Computed values

crystal & symmetry & theory & bulk elastic modulus [GPa] \\
\hline
Y6Al2CO & Fm-3m, cubic & r²SCAN & 86 \\
CsYbS2 & R-3m & r2SCAN+rVV10 & 45 \\
Sn4Se3S & Pm, monoclinic & r2SCAN+rVV10 & 31 \\
Ca2Pd4SnSb3 & P-4m2, tetragonal & r²SCAN & 85 \\
HfZr6Nb & Amm2, orthorhombic & r²SCAN & 102 \\
NiScF6 & R-3 & r2SCAN+U & 24 \\
MgNiF5 & P21/c, monoclinic & r2SCAN+U & 72 \\
Sr2IrTaO6 & Fm-3m & r²SCAN & 197 \\
La3Zn2Ge2 & Immm, orthorhombic & r²SCAN & 65 \\
Al3AsTe3 & Cm & r2SCAN+rVV10 & 44 \\
AgMg3(CO3)4 & C2, monoclinic & r²SCAN & 104 \\
MoAl12 & Im-3, cubic & r²SCAN & 96 \\